Relaxed structures from a DFT study of the aqueous oxidation of the Si-H bond of SiH2(SiH3)-H (a cluster model of silicon) by H2O2 with HF; 3 further explicit waters, its parts already together

They can include metastable forms and fragments. Learned potentials proposed many of the starting structures.

The reactants' complex (1 F, 15 H, 5 O and 2 Si atoms, singlet), relaxed in B3LYP-D4 in a continuum of water:
23
pbc="F F F"
Si -1.622 -1.812 -1.869
Si 0.296 -2.518 -0.715
H 0.106 -3.919 -0.252
O -0.38 3.003 -0.152
O -0.912 1.787 -0.714
F 1.423 0.726 -1.555
O 2.511 0.65 0.587
O -1.669 0.401 1.617
O 0.611 1.775 2.1
H -2.793 -1.801 -0.952
H -1.445 -0.447 -2.425
H -1.914 -2.744 -2.991
H 1.494 -2.476 -1.593
H 0.539 -1.665 0.476
H -0.003 2.696 0.713
H 1.907 0.668 -0.644
H -0.115 1.369 -1.124
H 2.654 -0.269 0.867
H 1.857 1.032 1.235
H -1.589 -0.562 1.545
H -1.516 0.743 0.708
H 0.748 2.17 2.975
H -0.189 1.195 2.165

The products' complex (1 F, 15 H, 5 O and 2 Si atoms, singlet), relaxed in B3LYP-D4 in a continuum of water:
23
pbc="F F F"
Si 2.471 0.299 -0.754
Si 2.063 -1.795 0.24
H 0.484 -1.127 1.772
O 0.615 -1.811 1.069
O -1.007 2.601 -0.337
F 0.094 0.142 2.802
O -1.438 0.604 -2.16
O -1.779 0.882 1.563
O -1.792 -1.249 -0.134
H 1.539 0.543 -1.886
H 2.299 1.387 0.244
H 3.865 0.347 -1.274
H 3.182 -2.144 1.157
H 1.942 -2.86 -0.785
H -0.948 -1.607 0.231
H -0.619 0.398 -2.636
H -1.624 3.33 -0.504
H -1.967 0.103 0.98
H -1.151 1.961 -1.081
H -0.762 0.519 2.253
H -1.504 1.602 0.925
H -1.549 -0.133 -1.515
H -2.414 -1.993 -0.168

An intermediate (1 F, 15 H, 5 O and 2 Si atoms, singlet), relaxed in B3LYP-D4 in a continuum of water:
23
pbc="F F F"
Si -1.348 -1.602 0.912
Si 0.333 -1.71 -0.722
H -0.772 -1.478 -1.834
O 2.712 -0.076 1.95
O 1.593 0.612 2.53
F 1.66 -1.992 0.594
O 0.201 2.329 -1.352
O -0.234 2.086 1.098
O -1.489 0.864 -2.51
H -2.379 -2.649 0.648
H -2.065 -0.294 0.818
H -0.928 -1.755 2.335
H 1.094 -0.491 -1.117
H 0.723 -3.028 -1.299
H 2.281 -0.799 1.403
H 1.336 0.057 3.289
H -1.238 -0.074 -2.305
H -0.488 1.725 -1.863
H 1.09 1.983 -1.552
H 0.418 1.506 1.561
H -1.093 1.643 1.206
H -1.449 0.936 -3.477
H 0.04 2.207 -0.313
